Calculated properties

According to scalar-relativistic r2SCAN, a two-atom system of uncharged Ge and Pt in free space (lowest state found, positive when the dipole vector (− to +) points toward Pt) has an electric dipole moment at an internuclear distance of 0.8 Å of -2.14 D, an electric dipole moment at an internuclear distance of 0.9 Å of -1.36 D, an electric dipole moment at an internuclear distance of 1 Å of -0.51 D, an electric dipole moment at an internuclear distance of 1.1 Å of -1.62 D, an electric dipole moment at an internuclear distance of 1.2 Å of -1.83 D and an electric dipole moment at an internuclear distance of 1.3 Å of -1.27 D.
According to LAK on r2SCAN geometries, an O atom (bonded to 1 In, 1 Ga and 2 Zn; 3.79 Å from the defect) at interstitial H (charge -1; as H on metal; nearest metals Ga at 1.6 Å, Zn at 1.9 Å, Ga at 2.5 Å, Zn at 3.2 Å and Zn at 3.5 Å) in amorphous InGaZnO_x (In/Ga/Zn molar ratio 1/3/6) (remark: such values missed their lab check; a learned potential made the glass; usually not the lowest form at this charge; the sign means little, as η is near 1) has a C_Q(¹⁷O) of -2.31 MHz.
At the r2SCAN+rVV10 level, an unsupported 3-cation-layer (111) slab cleaved from ferroelectric o-ZrO₂ (Pca21) (polar axis [001], clean surfaces, cell relaxed in plane, unrelaxed areas, surfaces named by the polarization before relaxation) (remark: not checked against measurements; the film left that phase as it relaxed, and what it became depends on the search) shows an effective coordination number (ECoN) of cation layer 1 from the positive polar face of 6.6, an effective coordination number (ECoN) of cation layer 2 from the positive polar face of 7.0 and an effective coordination number (ECoN) of cation layer 3 from the positive polar face of 6.6.
According to HSE06 on r2SCAN geometries, a Ga atom (bonded to 4 O; 3.95 Å from the defect) at an O vacancy holding two H (charge 0; as two H on metals; the missing O was bonded to 1 Ga and 2 Zn; nearest metals Zn at 1.5 Å, Zn at 2.7 Å, Zn at 2.8 Å, Zn at 3.5 Å and Ga at 3.5 Å) in amorphous InGaZnO4 (remark: such values missed their lab check; a learned potential made the glass; the structure isn't a minimum in HSE06; includes a lasting rearrangement of the glass) has a quadrupole interaction constant C_Q of the ⁷¹Ga nucleus of -15.6 MHz.
At the rev-vdW-DF2 level, AlCl₂ adsorbate on Al₃Ta(110), Al-terminated shows a minimum bond length from adsorbed-species aluminum to surface tantalum of 2.61 Å, a nearest-neighbour distance from adsorbate Al to surface Al of 2.91 Å, a minimum bond length from adsorbed-species chlorine to surface aluminum of 2.59 Å and a max. Al-Cl bond length (adsorbate) of 2.24 Å.
According to PBEsol, the band of the bend of GeH bonded to Cl and two Si (the higher in wavenumber of 2 such; one mode per cell) at the reacting site before the step Cl* + H* → HCl(g) (with one atom from each of two neighbouring top atoms that aren't dimerised (GeH-Cl and GeH-H); each site atom also has an outer H) on Si(001)-(2×1) slab with the remaining surface sites passivated by hydrogen (cell area 2.4 nm²) (remark: not checked against measurements) has an integrated IR absorption intensity per cell, polarised along the surface normal of 6.9 km/mol.
According to HSE06 on r2SCAN geometries, an O atom (bonded to 2 Ga and 1 Zn; 2.52 Å from the defect) at an O vacancy holding one H (charge +1; as H on metal; the missing O was bonded to 3 Ga; nearest metals Ga at 1.8 Å, Ga at 2.0 Å, Ga at 2.1 Å, Ga at 2.8 Å and Ga at 3.4 Å) in amorphous InGaZnO_x (In/Ga/Zn molar ratio 1/4/1) (remark: such values missed their lab check; a learned potential made the glass) has a C_Q(¹⁷O) of 5.60 MHz.
According to HSE06 ΔSCF on r2SCAN+rVV10 geometries, a surface O atom (bonded to 2 Si, and to Al of the adsorbate; 1.5 Å below the adsorbate-free surface's top heavy atom) beside intact adsorbed AlCl3 on α-cristobalite SiO2(101) with 4.9 Si-CH3 per nm² (coverage 0.61 per nm²) (remark: its lab check passed, but had no case like this) has an O 1s core-level binding energy (CLBE, from the surface's pre-adsorption vacuum level, aligned to one measured peak) of 538.27 eV and an O 1s BE shift from the substrate signal of 1.52 eV.